DFT results

According to r2SCAN, Li2TiN2 (P-3m1) (-1.2% uniaxial strain along [1-100]) has a volume of 9 Å^3/atom.
According to LDA, zinc-blende aluminum arsenide (F-43m) (under biaxial strain of -0.75% in the (110) plane) has a strain energy of 1.243 meV/atom and an average in-plane stress (tensile positive) of -1.161 GPa.
According to r2SCAN, Cu$_2$PdTi (Pmmn) (lattice parameters set to TiPdAu$_2$ values) has an electron-phonon resistivity at 300 K of 54 μΩ-cm.
According to HSE06, As$_2$Au$_2$MgZn (P-4m2) has a ΔH$_f$ of -0.2 eV/atom.
At the r2SCAN level, CGePt$_2$Ti$_2$ (R3m) shows a hole eff. mass (directional harmonic avg.) of 0.495 m_0.
According to rSCAN, Rh2ZnAl (Fm-3m) has a DOS near E$_F$ (about ±0.2 eV) of 0.266 states/eV per atom and a Fermi velocity averaged over the Fermi surface of 8.212 10⁵ m/s.
According to PET-OMat-S (machine-learned potential), MoTi$_5$ (P4/mmm) has a volume of 17 Å^3/atom.
According to SevenNet-l3i5 (machine-learned potential), PdSb$_2$Zn (P-3m1) has a volume of 22 Å^3/atom.
At the rev-vdW-DF2 level, CaS$_2$Sc (R-3m) shows a volume of 20 Å^3/atom.
According to PET-OMat-S+D3(BJ) (machine-learned potential), In$_2$Mg$_2$S$_2$Se$_3$ (P-3m1) has a lowest ω$_{opt}$(Γ) (< 0 if imaginary) of 23.80 cm-1.
At the WC level, NaAgTe (P63/mmc) shows a ΔH$_f$ of -0.5 eV/atom.
According to PET-MAD-S 1.6 (machine-learned potential), Cd$_4$STe$_4$Zn (R3m) (under biaxial strain of -0.5% in the (11-20) plane) has a volume of 32 Å^3/atom.